First-principles data

HfWSi [No. 69]
functional: r²SCAN
length of lattice vector a: 5.088 Å
b-axis length: 8.471 Å
c lattice constant: 8.924 Å
mass per unit volume: 13.48 g/cc
mean nearest-neighbor separation: 2.605 Å

Dy2ScInO [No. 123]
functional: HSEsol
total magnetic moment per atom: 2.17 μB/atom

ZrAsSe [No. 12]
functional: PBEsol
D(E) averaged from about 0.4 eV below to about 0.4 eV above EF: 0.194 states/eV per atom

rock-salt SnAs [Fm-3m], at 1 GPa
functional: PET-OMAD-S (machine-learned potential)
remark: without LO-TO splitting
highest optical phonon frequency at Γ: 101 cm⁻¹